[DFT (r2SCAN)] Ge1 Pt2 Sb1 Sr1 (P21/m, no. 11): absorption cross section per unit volume of a small sphere in water from 400 to 700 nm = 28 μm²/μm³, absorption cross section per unit volume of a small sphere in water from 700 to 1350 nm = 5.9 μm²/μm³
[DFT (r2SCAN)] Ag4 Ca2 Ga1 Zn3 (P-4m2, no. 115): absorption cross section per unit volume of a small sphere in water from 400 to 700 nm = 25 μm²/μm³, absorption cross section per unit volume of a small sphere in water from 700 to 1350 nm = 2.3 μm²/μm³
[r²SCAN+rVV10] Bi1 Pt1 Sr1 (Pnma, no. 62): absorption cross section per unit volume of a small sphere in water from 400 to 700 nm = 15 μm²/μm³, absorption cross section per unit volume of a small sphere in water from 700 to 1350 nm = 5.9 μm²/μm³
[DFT (r2SCAN)] Cu2 Ga2 Ir1 Ni1 Ti2 (P-4m2, no. 115): absorption cross section per unit volume of a small sphere in water from 400 to 700 nm = 11 μm²/μm³, absorption cross section per unit volume of a small sphere in water from 700 to 1350 nm = 4.5 μm²/μm³
[r²SCAN+U] Co1 Fe1 O6 Sr2 (Cmmm, no. 65): absorption cross section per unit volume of a small sphere in water from 400 to 700 nm = 26 μm²/μm³, absorption cross section per unit volume of a small sphere in water from 700 to 1350 nm = 11 μm²/μm³
[DFT (r2SCAN)] Pt4 Si4 Sr1 (I4/m, no. 87): absorption cross section per unit volume of a small sphere in water from 400 to 700 nm = 7.9 μm²/μm³, absorption cross section per unit volume of a small sphere in water from 700 to 1350 nm = 5.7 μm²/μm³
[r²SCAN+rVV10] In1 La2 Sb4 (P-4m2, no. 115): absorption cross section per unit volume of a small sphere in water from 400 to 700 nm = 11 μm²/μm³, absorption cross section per unit volume of a small sphere in water from 700 to 1350 nm = 7.5 μm²/μm³
[r²SCAN+rVV10] 3R-NbSe2 (R3m): absorption cross section per unit volume of a small sphere in water from 400 to 700 nm = 6.9 μm²/μm³, absorption cross section per unit volume of a small sphere in water from 700 to 1350 nm = 2.9 μm²/μm³
[DFT (r2SCAN)] NaSrPd4 (F-43m): absorption cross section per unit volume of a small sphere in water from 400 to 700 nm = 24 μm²/μm³, absorption cross section per unit volume of a small sphere in water from 700 to 1350 nm = 4.5 μm²/μm³
[DFT (r2SCAN)] Hf2TiPt9 (P4/mmm): absorption cross section per unit volume of a small sphere in water from 400 to 700 nm = 6.8 μm²/μm³, absorption cross section per unit volume of a small sphere in water from 700 to 1350 nm = 1.9 μm²/μm³
[DFT (r2SCAN)] Ga1 La4 Rh3 (Pmm2, no. 25): absorption cross section per unit volume of a small sphere in water from 400 to 700 nm = 15 μm²/μm³, absorption cross section per unit volume of a small sphere in water from 700 to 1350 nm = 5.2 μm²/μm³
[DFT (r2SCAN)] O4 Rh1 Sb1 (Cmmm, no. 65): absorption cross section per unit volume of a small sphere in water from 400 to 700 nm = 4.7 μm²/μm³, absorption cross section per unit volume of a small sphere in water from 700 to 1350 nm = 0.44 μm²/μm³
[DFT (r2SCAN)] Ag2 La3 Zn2 (Immm, no. 71): absorption cross section per unit volume of a small sphere in water from 400 to 700 nm = 28 μm²/μm³, absorption cross section per unit volume of a small sphere in water from 700 to 1350 nm = 4.1 μm²/μm³
[DFT (r2SCAN)] Sc3Ti2NbN6 (C2/m): absorption cross section per unit volume of a small sphere in water from 400 to 700 nm = 36 μm²/μm³, absorption cross section per unit volume of a small sphere in water from 700 to 1350 nm = 6.0 μm²/μm³
[DFT (r2SCAN)] Cu1 Ge4 Ir1 La2 (Amm2, no. 38): absorption cross section per unit volume of a small sphere in water from 400 to 700 nm = 16 μm²/μm³, absorption cross section per unit volume of a small sphere in water from 700 to 1350 nm = 5.8 μm²/μm³
[DFT (r2SCAN)] Be1 Cr4 Cu1 S8 (F-43m, no. 216): absorption cross section per unit volume of a small sphere in water from 400 to 700 nm = 8.9 μm²/μm³, absorption cross section per unit volume of a small sphere in water from 700 to 1350 nm = 2.2 μm²/μm³